Simulation summary

[vdW-DF] cubic InAgPdHf (space group #216), Zn at the In position (ZnIn), 1 in 8: density of states within about 0.4 eV of the Fermi level = 0.434 states/eV per atom
[SG4] Pt3Al (space group P4/mbm), Au substituting for Al, 1 in 8: density of states within about 0.4 eV of the Fermi level = 0.670 states/eV per atom